First-principles data

* FeNi7 (P-6m2), Ag substituting for Ni (site 1 of 4), 3.57% Ag: DFT (PBEsol) (remark: doubtful: differences from other cells or methods may come from unequal k-meshes, smearings or other settings) density of states within about 0.4 eV of the Fermi energy 1.463 states/eV per atom, degree of spin polarisation around E_F -58.50 %, total magnetic moment per cell 25.64 μB